First-principles data

According to PBEsol, ordered Ta₀.₅Nb₀.₅P (#44) (+1% biaxial strain in the (001) plane) has a lowest optical phonon at the zone centre (negative if imaginary) of 158.4 cm⁻¹.
At the PET-OMat-S (machine-learned potential) level, MgZn5P (P4/mmm) shows a lowest optical phonon at the zone centre (negative if imaginary) of 64.16 cm⁻¹.
At the SevenNet-l3i5 (machine-learned potential) level, La6ZnSnC2 (P4/mmm) shows a lowest optical phonon at the zone centre (negative if imaginary) of -104.5 cm⁻¹.
According to PET-MAD-S 1.6 (machine-learned potential), a sheet of HfSnS4 has a lowest optical phonon at the zone centre (negative if imaginary) of 58.28 cm⁻¹.
At the PBE level, KCdF₃ (#221) (on the lattice of KZnF3) shows a lowest optical phonon at the zone centre (negative if imaginary) of -126.1 cm⁻¹, a mean electronic relative permittivity of 2.381, a long-wavelength refractive index (mean over directions) of 1.543 and a birefringence (extraordinary less ordinary index) of 0.000. When unstrained KCdF3 (Pnma) is measured, the refractive index is 1.46 (at 589 nm).
According to PET-OMat-S (machine-learned potential), CdZrO₂Se (#123) has a lowest optical phonon at the zone centre (negative if imaginary) of -242.9 cm⁻¹.
At the PBEsol level, ScGaAl₂N₄ (#111) shows a lowest optical phonon at the zone centre (negative if imaginary) of 206.7 cm⁻¹ and a mean electronic relative permittivity of 5.705.
According to PET-MAD-S 1.6 (machine-learned potential), InAlO₃ (#194) (on the lattice of InGaO3) has a lowest optical phonon at the zone centre (negative if imaginary) of 93.48 cm⁻¹.
At the AM05 level, Sc₂InGaS₆ (#164) shows a lowest optical phonon at the zone centre (negative if imaginary) of 28.27 cm⁻¹.
At the PET-OMat-S (machine-learned potential) level, a freestanding sheet of ordered Hf₀.₅Ti₀.₅Se₂ (on the lattice of HfZrSe4) shows a lowest optical phonon at the zone centre (negative if imaginary) of -116.1 cm⁻¹.
According to PET-MAD-S 1.6 (machine-learned potential), AuSbAsCl (#160) has a lowest optical phonon at the zone centre (negative if imaginary) of 65.73 cm⁻¹.
According to PBEsol, HfGeSi2O8 (Cmm2) has a lowest optical phonon at the zone centre (negative if imaginary) of 63.47 cm⁻¹.